Computed values

According to r2SCAN meta-GGA, an O atom (bonded to 2 In and 2 Zn; 3.87 Å from the defect) at interstitial H (charge +1; as a hydroxyl; nearest metals Ga at 2.3 Å, Zn at 2.5 Å, Zn at 2.7 Å, In at 2.8 Å and In at 3.5 Å) in a-InGaZnO4 (cooling rate 270 K/ps) (remark: such values missed their lab check; a learned potential made the glass; includes a lasting rearrangement of the glass) has an electric quadrupole coupling constant C_Q of the O-17 nucleus of -1.89 MHz and an EFG tensor asymmetry of 0.11.